Calculated properties

With r2SCAN+rVV10, we obtain for a shorted capacitor of polar (Pca21) HfO2 (111) between Ru(0001) electrodes (6 cation planes thick, hcp Ru strained to fit the film, abrupt single-domain model, polarization counted from cubic fluorite, with 1/2 O added and 1/2 H added for each outermost cation at its top interface, polarized away from the top interface) (remark: not checked against measurements; includes any change in the interface's reconstruction) an energy change from the stoichiometric interface relative to O₂ and H₂ at 0 K, uncorrected of -2.89 eV per OH added. With PBEsol on r2SCAN+rVV10 geometries, we obtain for a shorted MFM stack of RuAl(110)/o-Hf₀.₅Zr₀.₅O₂(001) (Pca21)/RuAl(110) (8 cation planes thick, ordered alloy, CsCl-type RuAl strained to fit the film, abrupt single-domain model, polarization counted from cubic fluorite, with 1/2 O added and 1/2 H added for each outermost cation at its top interface, polarized away from the top interface) (remark: not checked against measurements; includes any change in the interface's reconstruction) an energy change from the stoichiometric interface relative to O₂ and H₂ at 0 K, uncorrected of -3.93 eV per OH added.